Within r2SCAN, La_Si in the Ru(0001)/a-SiO2/Ru(0001) stack with 1.1 excess O per nm² (interface 1, 2.8 Å from the electrode's outer plane, site bound to 4 O, 10.5×10¹³ /cm²) (remark: one site in one model; includes another atom's leaving its site; only its sign was checked against measurements) is found to have an electron Schottky barrier shift (positive if the effective work function rises) of 0.29 eV.
interstitial O in a stack of monoclinic HfO2(010) between Mo(110) electrodes with 5.6 more O per nm² (1.5 Å from the electrode's outer plane at interface 2, 9.4×10¹³ per cm²) was studied in HSE06 (remark: one site in one model; only its sign was checked against measurements), where its electron Schottky barrier shift (positive if the effective work function rises) equals 0.03 eV.
interstitial F in a stack of amorphous Al2O3 between W(110) electrodes with 6.2 more O per nm² (1.8 Å from the electrode's outer plane at interface 1, 8.8×10¹³ per cm²) was studied in LAK (remark: one site in one model; only its sign was checked against measurements), where its electron Schottky barrier shift (positive if the effective work function rises) equals 0.24 eV.
F on O's site in a stack of amorphous ZrO2 between Pt(111) electrodes (2.4 Å from the electrode's outer plane at interface 1, at a site bonded to 1 Pt + 3 Zr, 9.9×10¹³ per cm²) was studied in LAK (remark: one site in one model; includes a wider rearrangement of the stack; another form of the defect shifts it differently; run without spin; only its sign was checked against measurements), where its electron Schottky barrier shift (positive if the effective work function rises) equals -0.03 eV.